DFT results

Compound  Space group  System  Theory  Remark  Substitution energy E_sub [eV]
Cu2CdGeS3Te  Cm, no. 8  As on the S site (site 1 of 2), 1 in 12  r²SCAN  -  1.36
Ta4AlSi  I422, no. 97  Mo on the Ta site, 1 in 16  BEEF-vdW  doubtful: it includes the strain energy of another functional's geometry  0.37
In3Ga4PAs6  Cm, no. 8  Si on the Ga site (site 3 of 4), 1 in 12  r²SCAN  doubtful  1.53
CuInSiSe4  I-4, no. 82  B on the Si site, 1 in 5  GGA-PBEsol  -  1.54
Pd5AuIn3  P63/mcm, no. 193  Li on the Pd site (14-fold site), 1 in 20  r²SCAN  -  -0.14
Co2In3  P-3m1  Fe substituting for Co, 1 in 12  HSE  doubtful: it includes the strain energy of another functional's geometry  -1.34
NbAu2  Cmcm  Pt substituting for Au, 1 in 24  HSE  doubtful  -1.23
InGa3N4  Pmm2, no. 25  P on the N site (next to 2 Ga and 2 In), 1 in 16  HSE  -  1.59
ilmenite zinc tin trioxide  -  Hf on the Zn site, 1 in 8  r2SCAN+SOC  doubtful: it includes the strain energy of another functional's geometry  -3.49
A15 Mo3Ir  -  Zn on the Ir site, 1 in 8  vdW-DF  doubtful: it includes the strain energy of another functional's geometry  0.36
Ba5Al5Sn  P-6m2, no. 187  Bi on the Sn site, 1 in 4  OFR2  doubtful: it includes the strain energy of another functional's geometry  -0.78
L12 TiAl3  Pm-3m  Zr substituting for Ti, 1 in 8  DFT-LDA  doubtful: it includes the strain energy of another functional's geometry  -0.24
barium metatantalate (BaTa2O6)  C2/m, no. 12  Mo on the Ta site, 1 in 12  GGA-PBEsol  -  3.81
MgLa2Zn3Al4  C222, no. 21  Sn on the Al site (site 1 of 3), 1 in 12  SevenNet-0 (machine-learned potential)  -  -0.06
As4S3Te3  -  Se on the Te site (6-fold site) in a sheet, 1 in 6  GGA-PBEsol  -  -0.45
Cr3Si-type Nb3Si  -  Mo on the Si site, 1 in 8  GGA-PBEsol  -  1.09